First-principles data

HSE06 gives Ga₂Si₂O₇ in No. 12 a magnetization M of 0.00 μB/atom.